Simulation summary

polar orthorhombic (Pca21) ZrO2 with Al on 3.12% of the cation sites, Gd on 3.12% of the cation sites and compensating vacancies on 1.56% of the O sites, stress-free, one quasi-random Zr30AlGdO63 cell, uniform polarization reversal with the polar and spacer layers swapping roles by r2SCAN+rVV10 => mean anion displacement relative to the cations 0.487 Å, average dynamical charge per anion along the switching path -1.96 e
t-HfO₂, Nb substituting for Hf (NbHf) by r2SCAN with HSE06 band edges (remark: such peaks were too low in GaN; this method missed its lab check on levels) => PL band maximum ħω_max for radiative capture of a VBM hole in charge state 0 3.08 eV